Simulation summary

Cu₂MgSiSe₄ (#31) / r²SCAN / average partial charge on copper by Bader partitioning 0.42 e / average partial charge on magnesium by Bader partitioning 1.65 e / average partial charge on silicon by Bader partitioning 2.13 e / average partial charge on selenium by Bader partitioning -1.15 e
LiEr₂(SO₄)₂F₃ (#60) / r²SCAN / average partial charge on lithium by Bader partitioning 0.93 e / average partial charge on erbium by Bader partitioning 2.38 e / average partial charge on sulfur by Bader partitioning 4.13 e / average partial charge on oxygen by Bader partitioning -1.44 e / average partial charge on fluorine by Bader partitioning -0.82 e
Cs₂AgCuF₆ (#139) / r²SCAN+U / average partial charge on cesium by Bader partitioning 0.92 e / average partial charge on silver by Bader partitioning 1.22 e / average partial charge on copper by Bader partitioning 1.42 e / average partial charge on fluorine by Bader partitioning -0.75 e
Tl₂YUS₄ (#10) / r²SCAN+rVV10 / average partial charge on thallium by Bader partitioning 0.59 e / average partial charge on yttrium by Bader partitioning 1.99 e / average partial charge on uranium by Bader partitioning 1.93 e / average partial charge on sulfur by Bader partitioning -1.28 e